Simulation summary

formula & space group & system & theory & remark & result \\
\hline
CuAl2O4 & Fd-3m & Fe substituting for Cu, 1 in 4 & GGA-PBEsol & doubtful & density of states within about 0.4 eV of the Fermi level 0.438 states/eV per atom; spin polarisation near the Fermi level -71.67 %; net spin moment of the cell 7 μB \\
FPrS & P4/nmm & substitutional O impurity at the F site, 25% O & GGA-PBEsol & - & calculated gap between filled and empty levels 0.000 eV \\
Ag3Pt5 & Amm2 & - & HISS & - & calculated band gap 0.00 eV \\
(100) GdKO3Pd surface & C2/m & 18.8 Å film & GGA-PBEsol & - & net magnetic moment 1.17 μB/atom \\